DFT results

With revPBE0, we obtain for a Mo dopant on a Zn site (site 1 of 3) in 6H-SZn in P63mc (on 1 of 18 sublattice sites) a calculated gap between the highest occupied and lowest unoccupied levels of 2.186 eV.
With HSE, we obtain for a Hg dopant on an Al site in AlAsGa2Se3 in Cm (on 1 of 6 sublattice sites) (remark: doubtful) a total spin moment per cell of 0.000 Bohr magnetons.